First-principles data

We ran PBEsol ΔSCF on r2SCAN+rVV10 geometries on a surface Ru atom (bonded to 9 Ru, and to 2 C of the adsorbate; level with the adsorbate-free surface's top heavy atom; one of 2 alike) beside intact adsorbed pyridine on bare (0001)-oriented ruthenium surface (θ = 0.99 nm⁻²) (remark: its lab check passed, but had no case like this) and found that its Ru 3d5/2 core-level binding energy relative to EF (calibrated against one experimental peak) is 279.77 eV and its Ru 3d5/2 core-level shift with respect to the substrate line is -0.23 eV.